DFT results

When the (11-20) facet of ordered In<sub>0.5</sub>Al<sub>0.5</sub>Se (space group R3m) (thickness t = 5.6 Å) is calculated with GGA-PBEsol, the IP is 4.97 eV.
We ran MS1 on the (100) facet of TaSi<sub>2</sub>C<sub>3</sub> (space group I-4m2) (thickness t = 6.3 Å) and found that its IP is 4.07 eV.
When a sheet of ordered SnS<sub>1.5</sub>Te<sub>0.5</sub> (space group C2/m) (layer count 2) is calculated with rev-vdW-DF2, the IP is 6.15 eV.
We ran GGA-PBEsol on the (001) facet of IrAsTe (space group P2<sub>1</sub>3) (thickness t = 15.4 Å) and found that its IP is 4.92 eV.
We ran HISS on the (001) facet of Rh<sub>2</sub>MoO<sub>6</sub> (space group P4<sub>2</sub>/mnm) (thickness t = 4.5 Å) and found that its IP is 6.16 eV.
When a sheet of Mo4S5Se2Te (space group Pm) (1 layer) is calculated with r2SCAN+D3(BJ) (remark: doubtful), the IP is 5.50 eV.
When a sheet of ordered HfS<sub>1.5</sub>Se<sub>0.5</sub> (space group P2<sub>1</sub>/m) (layer count 3) is calculated with HISS, the IP is 6.98 eV.
We ran BEEF-vdW on the (11-20) facet of magnesium nitride (Mg<sub>3</sub>N<sub>2</sub>) (space group R-3c) (thickness t = 8.1 Å) and found that its IP is 3.19 eV.
When the (110) facet of Ga<sub>2</sub>SiSe (space group I-42d) (thickness t = 10.0 Å) is calculated with r²SCAN, the IP is 5.21 eV.
When the (100) facet of CsRb<sub>2</sub>MgBr<sub>5</sub> (space group Immm) (thickness t = 7.9 Å) is calculated with EV93, the IP is 4.82 eV.
When the (100) facet of RbLiWO<sub>4</sub> (space group I-4) (thickness t = 11.5 Å) is calculated with r2SCAN+D3(BJ), the IP is 7.15 eV.
We ran HSE06 on the (110) facet of La<sub>2</sub>AgP<sub>2</sub>O (space group C2/m) (thickness t = 12.1 Å) and found that its IP is 3.33 eV.